Computed values

PBEsol run on AlCo2Ir2Ti2Zn (P-4m2) finished: density of states within about 0.4 eV of the Fermi level = 0.459 states/eV per atom, spin polarisation near the Fermi level = 38.46 %, largest spin moment on one atom = 0.559 μB